Computed values

formula, symmetry, case, functional, remark, result
Co3S4, "Fd-3m, cubic", "+1.5% equibiaxial strain in (110), other strain components zero", DFT-PBE, doubtful, energy relative to the unstrained cell 5.556 meV/atom
AlB3N2P2, -, "sheet, +1.5% biaxial strain in its plane", GFN1-xTB (tight binding), -, "energy relative to the unstrained cell 5.014 meV/atom; mean in-plane stress, positive in tension 2.582 N/m"
SSeTi, -, "two-dimensional crystal, in-plane uniaxial ε = -1.2%, ⊥ shortest lattice translation", MACE-MPA-0 (machine-learned potential), -, "energy relative to the unstrained cell 1.221 meV/atom; uniaxial stress, positive in tension -0.935 N/m"
AsNb4P5Ta2, "Cm, monoclinic", under uniaxial strain of +2% in the [010] direction, PET-MAD-S 1.6 (machine-learned potential), -, "energy relative to the unstrained cell 4.284 meV/atom; uniaxial stress, positive in tension 4.273 GPa"
GaP, "R-3m, rhombohedral", "+2% equibiaxial strain in (11-20), other strain components zero", DFT-PBEsol, -, "energy relative to the unstrained cell 9.647 meV/atom; mean in-plane stress, positive in tension 3.660 GPa"
matlockite (PbFCl), P4/nmm, +1.5% biaxial strain in the (001) plane, SevenNet-l3i5 (machine-learned potential), -, "energy relative to the unstrained cell 1.569 meV/atom; mean in-plane stress, positive in tension 0.778 GPa"
ordered Ta0.5Nb0.5MoAl6, "Pmmm, orthorhombic", under uniaxial strain of -2.4% in the [100] direction, MACE-MPA-0 (machine-learned potential), -, "energy relative to the unstrained cell 3.392 meV/atom; uniaxial stress, positive in tension -2.952 GPa"
SSeW, -, "two-dimensional crystal, biaxial in-plane strain ε = -1%", DFT-PBEsol, -, "energy relative to the unstrained cell 3.344 meV/atom; mean in-plane stress, positive in tension -1.756 N/m"
ordered Cd0.5Zn0.5S, "P3m1, trigonal", -1% (0001) biaxial strain, Stillinger-Weber (force field), -, "energy relative to the unstrained cell 2.160 meV/atom; mean in-plane stress, positive in tension -1.569 GPa"
W4MoN5, P-6m2, -1% biaxial strain in the (0001) plane, DFT-PBEsol, doubtful, energy relative to the unstrained cell 4.342 meV/atom
GeSn2Te3, "P-3m1, trigonal", -1% (11-20) biaxial strain, DFT-PBEsol, doubtful, energy relative to the unstrained cell 1.691 meV/atom
Cu2NiO3, P42/mmc, "+2.4% uniaxial strain along [110], other dimensions held", PET-MAD-S 1.6 (machine-learned potential), -, "energy relative to the unstrained cell 3.243 meV/atom; uniaxial stress, positive in tension 4.130 GPa"